crystal & symmetry & case & functional & remark & result \\
\hline
GaPdBa & - & film, in (110) orientation,, slab thickness of about 10 Å, indexed in the ordered cell, Ba atoms nearest the surface replaced with La & HSE & - & density of states within about 0.2 eV of the Fermi energy 0.531 states/eV per atom \\
Rh$_{6}$LaGe$_{4}$ & P-6m2 & - & GGA-PBEsol & - & density of states within about 0.4 eV of the Fermi energy 0.411 states/eV per atom \\
Ga$_{2}$Si$_{2}$O$_{7}$ & P2$_{1}$/c & - & SevenNet-l3i5 (machine-learned potential) & - & bulk elastic modulus 112 GPa \\
Be2Zr & P6/mmm & - & DFT-LDA & doubtful: it includes the strain energy of another functional's geometry & E$_{f}$ -0.14 eV atom⁻¹ \\
La4Te2SeS & P2/m & - & GGA-PBEsol & - & E$_{f}$ -1.87 eV atom⁻¹ \\
GaCsSe$_{2}$ & C2/c & In replacing Ga, 1 of 8 replaced & GGA-PBEsol & - & substitution energy E$_{sub}$ 0.37 eV \\
NiMo$_{2}$W$_{3}$ & Amm2 & - & GGA-PBEsol & without LO-TO splitting & maximum zone-center phonon frequency (no LO-TO splitting) 261 cm^-1 \\
Ca3LaSn12 & P4/mmm & neutral Sn vacancy (site 1 of 5), 32-atom cell & DFT-LDA & doubtful & density of states within about 0.4 eV of the Fermi energy 0.484 states/eV per atom \\
Cr$_{5}$V$_{3}$ & P4/mmm & (110) slab, d$_{slab}$ = 4.0 Å & GGA-PBEsol & - & theoretical band gap E$_{g}$ 0.00 eV \\
MoNb$_{2}$Ti & F-43m & (110) slab, d$_{slab}$ = 9.1 Å & DFT-LDA & - & density of states within about 0.2 eV of the Fermi energy 1.337 states/eV per atom \\
Ag4In4Se5S3 & P1 & - & MS1 & doubtful: it includes the strain energy of another functional's geometry & alloy formation enthalpy from the Pna21 parent compounds AgInS$_{2}$ and AgInSe$_{2}$ 2.913 meV/atom \\
MgNa$_{4}$Ge$_{2}$Se$_{6}$ & C2 & - & r²SCAN & - & atomic volume 24.2 Å³ per atom \\